Computed values

When a Ga atom (with a share of the trapped electrons; neighbours O at 1.91, 1.92 and 1.94 Å; nearest metal Ga at 2.51 Å; 1.6 Å from the defect) at an O vacancy (charge 0; the missing O was bonded to 2 Ga and 1 Zn; nearest metals Ga at 1.5 Å, Ga at 1.6 Å, Zn at 3.3 Å, Ga at 3.3 Å and Ga at 3.5 Å) in amorphous Ga-Zn oxide (Ga:Zn = 2:1) is calculated with r²SCAN ΔSCF (remark: not checked against measurements; a learned potential made the glass), the Ga 2p core-level binding energy shift relative to the Ga average in the defect-free film is -0.34 eV.
We ran r²SCAN ΔSCF on a Ga atom (neighbours O at 1.90, 1.90, 1.94 and 2.03 Å; H at 1.66 Å; nearest metal Ga at 2.82 Å; 1.66 Å from the defect) at an O vacancy holding one H (charge -1; as H on metal; the missing O was bonded to 2 Ga and 1 Zn; nearest metals Ga at 1.4 Å, Zn at 1.9 Å, Ga at 2.3 Å, Ga at 3.0 Å and Zn at 3.4 Å) in InGaZnO4 in the amorphous phase (remark: not checked against measurements; a learned potential made the glass; it may ionize in a larger cell; metals trap two of the electrons, and in HSE06 such forms are almost never as stable as charge +1; without the cell's charged background, about 0.2 eV higher per unit of positive charge) and found that its Ga 2p core-level binding energy shift relative to the Ga average in the defect-free film is -0.20 eV.